transition-state theory on optB88-vdW//r2SCAN+rVV10 predicts that the reaction MoCl5 → MoCl4* + Cl* at a full inhibitor layer of butyl(dimethylamino)dimethylsilane (bound by SiMe2(nBu)(NMe2) → SiC8H20N* + ½ H2; 2.0 per nm²) on clean Mo(110) surface (1.54 nm² cell, gas at 10 Pa) (remark: not checked against measurements; an upper limit; the inhibitors move aside, over an unknown barrier; with estimated vibrations) has a log10 of the reactive sticking coefficient at 400 °C of 0.0.

HSE06 on r2SCAN+rVV10 geometries predicts that the polar Pca2₁ phase of ZrO2 with 6.25 cat.% Si (clamped to the polar phase's (111) plane at -1% biaxial strain, in its own lowest orientation, one quasi-random Zr30Si2O64 cell) (remark: not checked against measurements) has a ΔE vs. polar Pca21 film of -0.1 meV per formula unit.